Simulation summary

r²SCAN on r²SCAN+rVV10 geometries gives an O atom (bonded to O, and to As of the surface) of intact adsorbed O2 on bare GaAs (110) substrate (coverage 0.74 per nm²) (remark: a bond of the surface opens) a ground-state q$_{Bader}$(O) of -0.58 e.
r²SCAN on r²SCAN+rVV10 geometries predicts that a surface O atom (bonded to 2 La, and to Si of the adsorbate; 0.1 Å above the adsorbate-free surface's top heavy atom) beside reacted SiCl4 (split into Cl3Si (on O) and Cl (on La)) on hydroxylated h-La$_{2}$O$_{3}$(0001) with 10.0 OH nm⁻² (coverage 0.83 per nm²) (remark: one of several forms of this termination; the surface is metastable, as it has a lower form; other products may be lower; a little less sure, as it converged slowly) has an atoms-in-molecules (AIM) charge on O with the core vacancy present and its charge counted of -0.89 e.
DFT-r2SCAN predicts that rhodium incorporated on the titanium sublattice in rutile (titanium(IV) oxide) (charge -1, atom: O with 2 Ti at 1.92 Å and 1 Rh at 2.00 Å, 2.0 Å from the defect) has an O Bader charge q (ground state) of -1.07 e and a Δq$_{Bader}$(O) relative to the pristine bulk of 0.10 e.
DFT-r2SCAN predicts that lanthanum incorporated on the hafnium sublattice adjacent to phosphorus incorporated on the silicon sublattice in hafnon (hafnium(IV) silicate) (charge -2) has an avg. Bader charge (2 O sites, 3.1 Å from defect center) of -1.50 e, a Bader atomic charge at a single Si site (distance to defect centre: 3.1 Å) of 3.13 e, a Bader atomic charge at a single O site (distance to defect centre: 3.2 Å) of -1.50 e, a Bader atomic charge at a single O site (distance to defect centre: 3.7 Å) of -1.50 e, a Bader atomic charge at a single Hf site (distance to defect centre: 3.7 Å) of 2.72 e and a Bader atomic charge at a single O site (distance to defect centre: 3.9 Å) of -1.46 e.
r²SCAN on r²SCAN+rVV10 geometries predicts that an O atom (bonded to C and Al; accepting an H bond from N) of intact adsorbed AlMe2(OiPr) on dimerized Si(100) (2×1) fully covered by NH$_{2}$/H pairs, one per dimer, with the NH$_{2}$ groups in line along one side of the row (coverage 0.85 per nm²) has a ground-state q$_{Bader}$(O) of -1.38 e, an atoms-in-molecules (AIM) charge on O with the core vacancy present and its charge counted of -0.79 e and a ΔN$_{Bader}$ of the adsorbate (core-hole state minus ground state, overestimates charge transfer) of 0.10.
r²SCAN on r²SCAN+rVV10 geometries predicts that an O atom (in CHO2; bonded to C, and to Zn of the surface; one of 2 alike) of the adsorbed product of the step OH* + HCOOH → O2CH* + H2O on hydroxylated (0001) slab of wurtzite ZnO (bridging OH: 5.6 nm⁻²) (coverage 0.92 per nm²) (remark: the slab has an unscreened polarization field; the product may have lower forms) has a ground-state q$_{Bader}$(O) of -1.25 e, an atoms-in-molecules (AIM) charge on O with the core vacancy present and its charge counted of -0.72 e and a ΔN$_{Bader}$ of the adsorbate (core-hole state minus ground state, overestimates charge transfer) of 0.21.
r²SCAN on r²SCAN+rVV10 geometries gives an O atom (in Cl2MoO; bonded to Mo, and to Si and Ti of the surface) of reacted MoOCl4 (split into Cl2Mo (on Si and Ti), O (on Si and Ti) and 2 × Cl (on Ti)) on bare C54-TiSi2(001) (coverage 0.64 per nm²) (remark: the thin slab distorts; the surface is metastable, as it has a lower form; other products may be lower) a ground-state q$_{Bader}$(O) of -1.40 e, an atoms-in-molecules (AIM) charge on O with the core vacancy present and its charge counted of -0.91 e and a ΔN$_{Bader}$ of the adsorbate (core-hole state minus ground state, overestimates charge transfer) of 0.65.
DFT-r2SCAN predicts that calcium incorporated on the gallium sublattice adjacent to interstitial gallium in monoclinic gallium sesquioxide (charge 0, on the Ga site with 6 O at 1.94 to 2.07 Å) has a Bader atomic charge at a single O site (distance to defect centre: 2.7 Å) of -1.32 e, a Bader atomic charge at a single O site (distance to defect centre: 3.0 Å) of -1.32 e, a Bader atomic charge at a single O site (distance to defect centre: 3.1 Å) of -1.30 e, a Bader atomic charge at a single O site (distance to defect centre: 3.2 Å) of -1.32 e, a Bader atomic charge at a single Ga site (distance to defect centre: 3.4 Å) of 1.89 e and a Bader atomic charge at a single O site (distance to defect centre: 3.4 Å) of -1.32 e.